We ran PBEsol+D3 on Al7N3Sb2As2 (P1) (remark: doubtful: it includes the strain energy of another functional's geometry) and found that its formation energy is -0.52 eV/atom.
We ran vdW-DF2 on Mn2Ni5Si (Pbam) and found that its magnetic moment per atom is 1.15 μB per atom.
When Cr2ZrTi2CN4 (Imm2) is calculated with DFT-r2SCAN, the magnetic moment per atom is 0.50 μB per atom.
When Zr2AgAuCd4 (Amm2) is calculated with MACE-MPA-0 (machine-learned potential), the B0 is 80 GPa.
When Pb2FeTaO6 (Pmm2) (+1% uniaxial strain along [001]) is calculated with DFT-HSE06 (remark: not the ground state), the magnetic moment per atom is 0.50 μB per atom.
We ran DFT-r2SCAN on Nb4Ni3PtSi8 (I-42m) and found that its DOS near EF (about ±0.4 eV) is 0.531 states/eV per atom.
When BaSrCo4O8 (P-3) (+3% uniaxial strain along [0001]) is calculated with LDA+U, the magnetic moment per atom is 0.02 μB per atom.
We ran DFT (LDA) on Sn2Ta2O7 (C2/m) and found that its CBM effective mass is 1.36 m₀.